r2SCAN run on m-HfO2, substitutional Sn impurity at the Hf site (Sn_Hf), net spin 0 μB at charge 0 and 1 μB at charge -1 (remark: one charge is never the lowest (negative U); the host also self-traps holes; such energies were too low in their lab check) finished: Eem^vert (h⁺ capture, initial q = -1) = 2.80 eV
HSE06 run on beta-Si3N4 in P63/m, interstitial C, net spin 1 μB at charge -1 and 0 μB at charge -2, in a metastable form at charge -2 (remark: such energies were too low in their lab check) finished: Eem^vert (e⁻ capture, initial q = -1) = 1.02 eV, vertical excitation energy from the defect level to the CBM, initial charge state -2 = 3.69 eV, Eem^vert (h⁺ capture, initial q = -2) = 2.08 eV, vertical optical transition energy for hole ionization at q = -1 = 4.74 eV
HSE06 run on alpha-quartz SiO2 in P3221, interstitial Cu, net spin 1 μB at charge 0 and 0 μB at charge -1, in a metastable form at charge -1 (remark: one charge is never the lowest (negative U); such energies were too low in their lab check) finished: Eem^vert (e⁻ capture, initial q = 0) = 0.47 eV, vertical excitation energy from the defect level to the CBM, initial charge state -1 = 3.50 eV, Eem^vert (h⁺ capture, initial q = -1) = 4.32 eV, vertical optical transition energy for hole ionization at q = 0 = 7.35 eV